InGaZnO<sub>4</sub> (amorphous), O atom (bonded to 2 In, 1 Ga and 1 Zn; 3.06 Å from the defect) at interstitial H (charge -1; as a hydroxyl; nearest metals Ga at 2.4 Å, Ga at 2.6 Å, Zn at 2.9 Å, In at 2.9 Å and Zn at 3.0 Å) | r2SCAN (remark: such values missed their lab check; a learned potential made the glass; it may ionize in a larger cell; metals trap two of the electrons, and in HSE06 such forms are almost never as stable as charge +1; includes a lasting rearrangement of the glass) | ¹⁷O NMR quadrupolar coupling parameter C_Q: 5.04 MHz | η<sub>Q</sub>: 0.41
amorphous SiO2 with 4.1 OH per nm², reaction O-[C8H11O2Si]* + Hf(NMe2)4 → O-Hf(NMe2)3* + [C8H11O2Si]NMe2 (Hf(NMe2)4 = tetrakis(dimethylamido)hafnium) at a full inhibitor layer of trimethoxy(phenyl)silane (bound by SiPh(OMe)3 + H* → SiC8H11O2* + CH4O; 2.1 per nm²), less one molecule per cell,, 1.45 nm² cell, gas at 10 Pa | transition-state theory on HSE06-D3(BJ)//r2SCAN+rVV10 (remark: not checked against measurements; from a constrained structure, not a true saddle; one patch of a glass that a learned potential made; the reference layer relaxed to a lower form; the slab has a lower form; with estimated vibrations) | log10 of the net turnover frequency in s⁻¹ at 150 °C, neglecting competing reactions: -7.9 | log10 of the net turnover frequency in s⁻¹ at 250 °C, neglecting competing reactions: -7.2 | log10 of the net turnover frequency in s⁻¹ at 350 °C, neglecting competing reactions: -6.8
ferroelectric orthorhombic HfO<sub>2</sub>, N at the O position, charge 0, spin 1/2, on the O site with 3 Hf at a mean 2.10 Å, about C1 symmetry, nucleus: O with 3 Hf at 2.04 to 2.16 Å, 2.67 Å from the atom with the most spin | r2SCAN on HSE06 geometries (remark: the electron may be partly the host's own; in a test radical the isotropic part was over 25% off the all-electron value) | isotropic ¹⁷O hyperfine constant A<sub>iso</sub>: -17.0 MHz | anisotropic ¹⁷O hyperfine coupling constant b (A∥ = a + 2b): -8.18 MHz
Ru(0001) with a (2×2) overlayer of 0.25 ML O in hcp hollow sites, HfCl4 adsorbed, supercell area of 1.01 nm² | optB88-vdW//r2SCAN+rVV10 (remark: not checked against measurements) | molecular adsorption energy (negative if bound): -2.34 eV